Computed values

| Compound | System | Functional | Remark | Molecular E_ads, negative for exothermic adsorption [eV] |
|---|---|---|---|---|
| bare Ru(0001) slab | tetrakis(dimethylamido)hafnium adsorbed on a full inhibitor layer of trimethylamine (bound by NMe3 → C3H8N* + ½ H2; 3.2 per nm²), less one molecule per cell,, 1.57 nm² of surface per supercell | rev-vdW-DF2//r2SCAN+rVV10 | not checked against measurements | -0.87 |
| non-crystalline SiO2 with 4.1 surface OH groups per square nanometer | bis(ethylcyclopentadienyl)ruthenium adsorbed on a full inhibitor layer of (3-aminopropyl)triethoxysilane (bound by APTES + H* → SiC7H18NO2* + C2H6O; 1.4 per nm²), less one molecule per cell,, 1.45 nm² of surface per supercell | HSE06-D3(BJ)//r2SCAN+rVV10 | not checked against measurements; one patch of a glass that a learned potential made; the slab has a lower form | -1.23 |
| non-crystalline HfO2 with 6.7 surface OH groups per square nanometer | dichlorobis(cyclopentadienyl)hafnium adsorbed on a full inhibitor layer of aniline (bound by aniline + OH* → C6H6N* + H2O; 4.2 per nm²), less one molecule per cell,, 1.19 nm² of surface per supercell | rev-vdW-DF2//r2SCAN+rVV10 | not checked against measurements; one patch of a glass that a learned potential made | -0.77 |
| amorphous Si3N4 with 4.3 NH2 and 4.3 NH per 100 Å² of surface | tetrakis(dimethylamido)titanium adsorbed on a full inhibitor layer of acetic acid (bound by AcOH + NH2* → C2H3O2* + NH3; 4.3 per nm²), less one molecule per cell,, 1.16 nm² of surface per supercell | optB88-vdW//r2SCAN+rVV10 | not checked against measurements; one patch of a glass that a learned potential made; the slab has a lower form | -1.08 |
| bare W(110) | HfCl4 adsorbed on a full inhibitor layer of acetylacetone (enol) (bound by Hacac → C5H7O2* + ½ H2; 2.7 per nm²), 1.48 nm² cell | rev-vdW-DF2//r2SCAN+rVV10 | not checked against measurements | -0.32 |
| bare Mo(110) | Mo(CO)6 adsorbed on a full inhibitor layer of CF3COOH (bound by CF3COOH → C2OF3* + O* + ½ H2; 3.9 per nm²), 1.54 nm² cell | r2SCAN+rVV10 | not checked against measurements | -0.65 |
| bare Cu(111) | MoCl5 adsorbed on a full inhibitor layer of acetylacetone (enol) (bound by Hacac → C5H7O2* + ½ H2; 2.7 per nm²), less one molecule per cell,, 1.48 nm² cell | rev-vdW-DF2//r2SCAN+rVV10 | not checked against measurements | -3.03 |
| TiN(100) (clean surface) | (benzene)(1,3-cyclohexadiene)ruthenium adsorbed on a full inhibitor layer of butanethiol (bound by BuSH → C4H9S* + ½ H2; 5.6 per nm²), 1.78 nm² of surface per supercell | r2SCAN+rVV10 | not checked against measurements; its electronic state is in doubt; the reference layer relaxed to a lower form | -0.47 |
| hydroxylated m-ZrO2(-111) slab carrying 4.5 bridging OH per nm² | H2 adsorbed on a full inhibitor layer of (dimethylamino)trimethylsilane (bound by SiMe3(NMe2) + H* → SiC3H9* + C2H7N; 3.0 per nm²), 1.33 nm² of surface per supercell | optB88-vdW//r2SCAN+rVV10 | r2SCAN+rVV10 missed its lab check on layers' densities and losses | -0.06 |
| Cu2O(100) with 5.6 bridging OH per 100 Å² (model for the native oxide on copper) | (dimethylamino)trimethylsilane adsorbed, 1.43 nm² of surface per supercell | rev-vdW-DF2//r2SCAN+rVV10 | not checked against measurements | -0.84 |
| pristine Si(100) with tilted dimers in a p(2×2) arrangement | SiH3Cl adsorbed, 1.18 nm² of surface per supercell | rev-vdW-DF2//r2SCAN+rVV10 | this method missed its lab check on desorption | -0.47 |
| non-crystalline Al2O3 with 7.2 surface OH groups per square nanometer | MoO2Cl2 adsorbed on a full inhibitor layer of bis(dimethylamino)dimethylsilane (bound by SiMe2(NMe2)2 + H* → SiC4H12N* + C2H7N; 1.8 per nm²), 1.11 nm² of surface per supercell | HSE06-D3(BJ)//r2SCAN+rVV10 | not checked against measurements; includes a rearrangement of the surface; one patch of a glass that a learned potential made; the slab has a lower form | -1.65 |
| amorphous Si2N2O (1.7 NH2/nm², 3.4 OH/nm², 3.4 NH/nm²) | BCl3 adsorbed, 1.18 nm² of surface per supercell | HSE06-D3(BJ)//r2SCAN+rVV10 | not checked against measurements; includes a surface proton's move; one patch of a glass that a learned potential made; the slab has a lower form | -1.69 |